Calculated properties

formula	symmetry	functional	remark	maximum spin magnetic moment on a single atom [Bohr magnetons]
CdCo3O4	Pm	HSE	not the ground state	2.479
CeIr2Ga2	I4/mmm	GGA-PBEsol	-	0.498
tetragonal CsLaCrO4	P4/nmm	r²SCAN	-	2.070
hexagonal K2Ni12As7	P-6	GGA-PBE	-	0.000